Na$_{2}$Si$_{2}$O$_{5}$ in non-crystalline form, reaction Si-O + HF → Si-F + H-O of one molecule with one Si-O bond, one bond chosen as representative, 1.64 Å long, coordination 4 O at the attacked Si and 2 Si at the leaving O, angle at that O 130°
functional: rev-vdW-DF2 on r2SCAN+rVV10 geometries
remark: not checked against measurements; a learned potential made the glass; other bonds change too; the search is unsure in glasses with a metal
E(pre-reaction complex) − E(empty glass) − E(free molecule): -0.88 eV

hydroxylated (-111) surface of monoclinic HfO$_{2}$ with 2.3 terminal OH/nm² and 2.3 bridging OH/nm², band of the bend of OH bonded to two Hf (the higher in wavenumber of 2 such; one mode per cell) at the reacting site before the step OH* + MeSO3H → O3SMe* + H2O, 1.3 nm² surface cell
functional: rev-vdW-DF2
remark: not checked against measurements
IR intensity per cell with the field normal to the surface: 0.2 km/mol

wurtzite GaN, Sc incorporated on the Ga sublattice complexed with a H interstitial, minimum-energy configuration at every charge state
functional: HSE
remark: not checked against measurements
transition level ε(+1/-1) measured from the VBM: 2.76 eV
linear pressure coefficient of ε(+1/-1) − E$_{VBM}$: 1 meV/GPa
pressure dependence of the (+1/-1) level depth below E$_{C}$, d(E$_{C}$ − E$_{T}$)/dP: 37 meV/GPa

an SnS-type monolayer of SnS, in a form that is relaxed from a start with the two planes slid opposite ways, and the metals close together between the chalcogens, on the polar form's lattice
functional: r²SCAN
remark: not checked against measurements
energy relative to the polar phase: 322.27 meV per 4-atom cell